Crystal  Symmetry  Method  Log moment slope with log volume  Hydrostatic bulk modulus [GPa]
monoclinic Fe3GeC  C2/c, no. 15  r2SCAN meta-GGA  1.48  152